When Sc2Ru2C3 (C2/m) is calculated with r2SCAN meta-GGA, the interband ε2 (3 eV) is 11 and the interband ε2 (5 eV) is 9.5.
When Mg3Ir (P6_3cm) is calculated with r2SCAN meta-GGA, the absorption of a small sphere in water (400 to 700 nm) is 18 μm²/μm³ and the absorption of a small sphere in water (700 to 1350 nm) is 5.6 μm²/μm³.
We ran HSE06 hybrid DFT on CsIn2TiCl6 (C2/m) and found that its sizes of the largest moments within atomic spheres (Ti) is 0.81 μB.
We ran r2SCAN meta-GGA on MgReF6 (R-3) and found that its mean electron effective mass is 42.00 electron masses.